Computed values

Ge7C (P-43m) by PET-OMAD-S (machine-learned potential) → cell volume per atom 20 Å³/atom
Y2NiF8(110) surface (C2/m), 5.5 Å thick layer by LDA → VBM depth below vacuum 5.9 eV
TiVN2 (P4/mmm) by SevenNet-l3i5 (machine-learned potential) → polycrystalline shear modulus in the Voigt-Reuss-Hill approximation 84.65 GPa, Hill Young's modulus E_H 230.3 GPa, energy relative to the composition-weighted average of TiN and VN in their Fm-3m forms 29.74 meV per atom, Poisson's ratio (Hill) 0.360, longitudinal wave speed c_L in a polycrystal 8.259 km/s, polycrystalline transverse sound velocity 3.863 km/s
YHOSe(100) surface (P21/m), 10.3 Å thick layer by HSE06 → surface energy 0.5 J/m2
MgZn5S5Se (P3m1), Te substituting for Se, 1 in 4 by PBEsol+D3(BJ) → calculated largest E_g near the Fermi energy 1.349 eV, calculated highest occupied to lowest unoccupied eigenvalue gap 1.349 eV
GaBSi4P2 (I-4) by PBEsol+D3 → maximum phonon frequency at Γ (simulation cell) 681.7 cm^-1
Ta2Fe3Ga (P63/mmc), (10-10) surface, 12.5 Å film by HSEsol → magnetization M 1.2 Bohr magnetons per atom
La5TlSe4 (I4/m) by BLYP → density of states within about 0.4 eV of the Fermi energy 0.556 states/eV per atom
KAuC2 (P4/mmm) by PET-OMat-S (machine-learned potential) → cell volume per atom 25 Å³/atom
CaScZn4 (F-43m), Hg replacing Zn (Hg_Zn), on 1 of 16 sublattice sites by r2SCAN-L (remark: doubtful: it includes the strain energy of another functional's geometry) → substitutional energy 0.3 eV
Sr2GdO4(010) surface (Pbam), 10.0 Å thick layer by r²SCAN → density of states within about 0.2 eV of the Fermi energy 0.399 states/eV per atom, spin polarisation of the electronic states near the Fermi level 99.97 %, max. atomic spin moment m_s 6.621 μB
Sr4SnP(101) surface (P4/mmm), 8.7 Å thick layer by HSE12 (remark: doubtful: it includes the strain energy of another functional's geometry) → surface energy 0.4 J/m2
MgCd2S3 (P3m1), neutral missing Cd atom (V_Cd) (site 1 of 2), 24-atom supercell by r²SCAN → calculated largest E_g near the Fermi energy 1.812 eV, calculated highest occupied to lowest unoccupied eigenvalue gap 0.017 eV
Ga3Al2B3P8 (P222), neutral P vacancy (next to 1 B), 32-atom cell by DD-RSH-CAM (remark: doubtful) → net spin magnetization integrated over the cell 0.500 μB, max. atomic spin moment m_s 0.057 μB
Co3Ni4 (I4/mmm), Zn substituting for Co (next to 4 Co and 8 Ni), 16.7% Zn by PBEsol+DMFT → maximum long-time d-shell magnetic moment in the paramagnetic phase 1.282 μB, maximum instantaneous local moment of a d shell 1.697 μB
zinc tin trioxide (ZnSnO3) (Pnc2), (010) surface plane, 7.8 Å thick layer by r²SCAN → surface energy 1.3 J/m2
AuSnBi(110) surface (F-43m), 7.2 Å thick layer by PET-OMAD-S (machine-learned potential) → surface energy 0.4 J/m2
Sc4BiTe3 (Pmm2) by r2SCAN+SOC → calculated band gap 0.0 eV
SnGe11 (Pmm2), neutral missing Ge atom (V_Ge) (site 3 of 7), supercell of 24 atoms, under germanium-rich conditions by PET-MAD-S 1.6 (machine-learned potential) → defect formation energy 2.0 eV
NaBaGaF6 (P312), neutral missing F atom (V_F), 27-atom supercell by RS-DDH → calculated largest E_g near the Fermi energy 5.755 eV, calculated highest occupied to lowest unoccupied eigenvalue gap 4.428 eV, net spin magnetization integrated over the cell 1 μB, max. atomic spin moment m_s 0.152 μB
Sr2Sn3O8 (C2/m) by HSE06 → calculated largest E_g near the Fermi energy 4.110 eV, calculated highest occupied to lowest unoccupied eigenvalue gap 4.110 eV
LaZrTaN3 (P21/m), neutral La-on-Zr antisite, 24-atom cell by r²SCAN → density of states within about 0.4 eV of the Fermi energy 0.305 states/eV per atom
BaRh2Zn(11-20) surface (R-3m), 4.4 Å thick layer by r2SCAN+SOC (remark: doubtful) → vacuum work function 3.7 eV
Ca2Pd2Ag (Immm) by MACE-MPA-0 (machine-learned potential) → enthalpy of formation -0.6 eV atom⁻¹